[r2SCAN+rVV10] MgGe2As2S2 (R-3m): total magnetic moment per atom = 0.00 μB per atom
[DFT-r2SCAN] Sn₂Pd₃Na (P6mm, No. 183): total magnetic moment per atom = 0.00 μB per atom
[DFT-r2SCAN] IrGdLiH₆ (F4̄3m, No. 216) (remark: the magnetic order is undecided): total magnetic moment per atom = 0.00 μB per atom
[DFT-PBEsol] LaZrTaO6 (P321): total magnetic moment per atom = 0.00 μB per atom
[DFT-r2SCAN] Mo₃Li₃Na₄O₁₂Cl (P4̄3n, No. 218): total magnetic moment per atom = 0.00 μB per atom
[DFT-r2SCAN] ZnSc2O4 (R3m): total magnetic moment per atom = 0.00 μB per atom
[DFT-r2SCAN] Nb₄TaHf (P4/mmm, No. 123): total magnetic moment per atom = 0.00 μB per atom
[DFT-r2SCAN] Heusler YCu2In (Fm-3m): total magnetic moment per atom = 0.00 μB per atom
[DFT-PBEsol] Hf₂CaS₄ (P2/m, No. 10): total magnetic moment per atom = 0.00 μB per atom
[DFT-r2SCAN] WScO₃F₃ (R3, No. 146): total magnetic moment per atom = 0.00 μB per atom
[r2SCAN+rVV10] BeCsBr₃ (P6₃/mmc, No. 194): total magnetic moment per atom = 0.00 μB per atom
[DFT-PBEsol] TcP (P6̄m2, No. 187): total magnetic moment per atom = 0.00 μB per atom
[DFT-HSE06] TiHfKN₃ (Cmcm, No. 63): total magnetic moment per atom = 0.00 μB per atom
[DFT-r2SCAN] BiSnBa₃Cs (R3m, No. 160): total magnetic moment per atom = 0.00 μB per atom
[DFT-r2SCAN] Be₅Lu (P6/mmm, No. 191): total magnetic moment per atom = 0.00 μB per atom
[DFT-r2SCAN] Ni₄LaSrP₄ (Cmmm, No. 65): total magnetic moment per atom = 0.00 μB per atom